Simulation summary

compound & space group & method & formation enthalpy [eV per atom] \\
\hline
monoclinic ThU$_{3}$Re$_{8}$ & Cm, #8 & DFT-r2SCAN & -0.03 \\